{"formula": "Au(110) (Fm-3m)/CuBr(110) (F-43m) stack", "xc": "r2SCAN+rVV10", "remark": "this method failed a lab check: work of separation", "work of separation [J/m²]": 0.942}
{"formula": "LuMg(100) (Pm-3m)/Cu(100) (Fm-3m) stack, fit 2", "xc": "r2SCAN+rVV10", "work of separation [J/m²]": 2.97, "shortest distance across [Å]": 2.55, "contact potential [eV]": -1.35}
{"formula": "Pm-3m CsAu(110) on Pm-3m BaSnO3(110), fit 4", "xc": "r2SCAN+rVV10", "work of separation [J/m²]": 0.996, "shortest distance across [Å]": 2.67, "interface dipole [eV]": -2.46}
{"formula": "Ca₃Ti₂O₇(100) (Cmc2₁)/BiOF(001) (P4/nmm) stack", "xc": "r2SCAN+rVV10", "work of separation [J/m²]": 1.29, "shortest distance across [Å]": 2.24, "interface dipole [eV]": -1.22}